Within PBEsol on HSE06 geometries, the Cl-H pair (Cl_O–H_i) in monoclinic O2Zr (charge -1, spin 1/2, on the O site with 3 Zr at a mean 2.09 Å, about C1 symmetry, nucleus: Zr with 6 O at 2.04 to 2.38 Å, 1 H at 2.11 Å and 1 Cl at 2.73 Å, 3.56 Å from the atom with the most spin) (remark: hardly checked against measurements for such a metal; the orbital term is left out, and may be large; the isotropic part lacks core polarization) is found to have a b(⁹¹Zr) (axial hf coupling, A∥ = a + 2b) of 1.17 MHz.
La on the Zr site in HfO4Zr (Pc, no. 7) (polar orthorhombic phase, Hf and Zr in alternate (001) planes, charge +1, spin 1, about C1 symmetry, nucleus: Zr with 7 O at 2.02 to 2.28 Å, 7.23 Å from the atom with the most spin) was studied in DD-PBE0 on HSE06 geometries (remark: a lower, rearranged state exists; the defect's images may have set the spin's place; the isotropic part lacks core polarization), where its b(⁹¹Zr) (axial hf coupling, A∥ = a + 2b) equals -0.42 MHz.